Calculated properties

Within r²SCAN+rVV10, AuBi3 [P21/m] is found to have a mean Au Bader volume of 24.7 Å³ and a mean Bi Bader volume of 29.8 Å³. Sc5RhAg4 [P4/mmm] was studied in r²SCAN, where its mean Sc Bader volume equals 11.7 Å³, its mean Rh Bader volume equals 25.8 Å³ and its mean Ag Bader volume equals 27.0 Å³. Within r²SCAN, SnP [P4/mmm] is found to have a mean Sn Bader volume of 23.1 Å³ and a mean P Bader volume of 22.9 Å³. Ba2SrSiO [P4/mmm] was studied in r²SCAN+rVV10, where its mean Ba Bader volume equals 27.9 Å³, its mean Sr Bader volume equals 21.3 Å³, its mean Si Bader volume equals 51.3 Å³ and its mean O Bader volume equals 15.4 Å³. YMg5 [P6/mmm] was studied in r²SCAN, where its mean Y Bader volume equals 24.6 Å³ and its mean Mg Bader volume equals 15.4 Å³. LaHfNi2 [P4/mmm] was studied in r²SCAN, where its mean La Bader volume equals 22.4 Å³, its mean Hf Bader volume equals 14.1 Å³ and its mean Ni Bader volume equals 19.0 Å³. Within r²SCAN+rVV10, AgBiSnS3 [P21/m] is found to have a mean Ag Bader volume of 18.1 Å³, a mean Bi Bader volume of 22.2 Å³, a mean Sn Bader volume of 23.5 Å³ and a mean S Bader volume of 27.3 Å³. Within r²SCAN, LaCo6Ge4 [P-6m2] is found to have a mean La Bader volume of 19.3 Å³, a mean Co Bader volume of 12.3 Å³ and a mean Ge Bader volume of 15.1 Å³. Within r²SCAN, CaCu8In3 [R3m] is found to have a mean Ca Bader volume of 12.1 Å³, a mean Cu Bader volume of 14.0 Å³ and a mean In Bader volume of 19.0 Å³. Within r²SCAN, Mg2IrZn [Pmmn] is found to have a mean Mg Bader volume of 5.6 Å³, a mean Ir Bader volume of 33.8 Å³ and a mean Zn Bader volume of 17.5 Å³. Within r²SCAN, YFePdGe2 [I-4m2] is found to have a mean Y Bader volume of 15.8 Å³, a mean Fe Bader volume of 13.6 Å³, a mean Pd Bader volume of 19.6 Å³ and a mean Ge Bader volume of 19.5 Å³. Within r²SCAN+rVV10, Rb2NaIn3Br6 [C2/m] is found to have a mean Rb Bader volume of 28.7 Å³, a mean Na Bader volume of 10.1 Å³, a mean In Bader volume of 33.1 Å³ and a mean Br Bader volume of 42.6 Å³.